Simulation summary

## Ta4AlC3 MAX phase
BEEF-vdW results
remark: the same as without the splitting, since it is a metal in BEEF-vdW
highest vibrational frequency at Γ including longitudinal-transverse optical splitting: 703 cm^-1